Calculated properties

AgYSi in Pnma, No. 62
functional: GGA-PBEsol
volume per atom: 19.4 Å³/atom